DFT results

PET-OMAD-S (machine-learned potential) predicts that Pb<sub>4</sub>Sn<sub>2</sub>S<sub>3</sub>Se<sub>3</sub> in Cm has an atomic volume of 26 A^3/atom.

hybrid DFT (HSE06) predicts that BaSrMg<sub>2</sub>Si<sub>2</sub> in P4mm (-2.4% uniaxial strain along [100]) has a calculated band gap of 0.0 eV.